First-principles data

According to DFT-r2SCAN, monoclinic Ni7 Zr2 in C2/m, no. 12 has a critical temperature for superconductivity with Coulomb parameter μ* = 0.10 of 0.00 K and a critical temperature for superconductivity with Coulomb parameter μ* = 0.16 of 0.00 K.
At the DFT-r2SCAN level, AuCu3-type YIn3 in Pm-3m shows a critical temperature for superconductivity with Coulomb parameter μ* = 0.10 of 1.6 K and a critical temperature for superconductivity with Coulomb parameter μ* = 0.16 of 0.51 K.
At the DFT-r2SCAN level, hexagonal Cu1 Hf1 Sn1 in P6$_{3}$mc, no. 186 shows a critical temperature for superconductivity with Coulomb parameter μ* = 0.10 of 0.00 K and a critical temperature for superconductivity with Coulomb parameter μ* = 0.16 of 0.00 K.
According to PBEsol with spin–orbit coupling, orthorhombic Ni2 Sn1 Y2 in Immm, no. 71 has a critical temperature for superconductivity with Coulomb parameter μ* = 0.10 of 0.41 K and a critical temperature for superconductivity with Coulomb parameter μ* = 0.16 of 0.00 K.
According to DFT-r2SCAN, monoclinic B2 Pd5 in C2/c, no. 15 has a critical temperature for superconductivity with Coulomb parameter μ* = 0.10 of 0.10 K and a critical temperature for superconductivity with Coulomb parameter μ* = 0.16 of 0.00 K.
According to DFT-r2SCAN, rhombohedral Ni3 Sn4 in R$\bar{3}$m, no. 166 has a critical temperature for superconductivity with Coulomb parameter μ* = 0.10 of 0.00 K and a critical temperature for superconductivity with Coulomb parameter μ* = 0.16 of 0.00 K.
According to PBEsol with spin–orbit coupling, cubic Ge1 Ta1 in P2$_{1}$3, no. 198 has a critical temperature for superconductivity with Coulomb parameter μ* = 0.10 of 0.13 K and a critical temperature for superconductivity with Coulomb parameter μ* = 0.16 of 0.00 K.
At the DFT-r2SCAN level, LaOs2Si2 in I4/mmm shows a critical temperature for superconductivity with Coulomb parameter μ* = 0.10 of 0.00 K and a critical temperature for superconductivity with Coulomb parameter μ* = 0.16 of 0.00 K.